DFT results

DFT-r2SCAN gives SrLaYF8 [C2] (remark: doubtful: the cell and its end members may not have kept one structure) an energy of mixing from SrY2F8 and SrLa2F8 in the C2/m structure of 9.617 meV/atom.